First-principles data

Formula & Symmetry & Case & Method & Density of states within about 0.2 eV of the Fermi level [states/eV per atom] \\
\hline
Pd2CuSn2 & P-3m1, trigonal & at the lattice parameters of Pd2AgSn2 & hybrid DFT (HSE06) & 0.253 \\